SiOCH model surface of methylated a-SiO₂ (2.8 Si-CH₃/nm², 1.4 OH/nm²), reaction O-H* + Ru(acac)3 → O-Ru(acac)2* + Hacac (Ru(acac)3 = tris(acetylacetonato)ruthenium) at a full inhibitor layer of (dimethylamino)trimethylsilane (bound by SiMe3(NMe2) + H* → SiC3H9* + C2H7N; 0.7 per nm²), 1.45 nm² cell, gas at 10 Pa by transition-state theory on optB88-vdW//r2SCAN+rVV10 (remark: not checked against measurements; an unconfirmed saddle; crowded by its periodic images; one patch of a glass that a learned potential made; the slab may have a lower form; with estimated vibrations) → Arrhenius activation energy of the reaction from the adsorbed state (250 °C) 1.62 eV, log10 of the rate constant of the reaction from the adsorbed state in s⁻¹ (250 °C) -5.3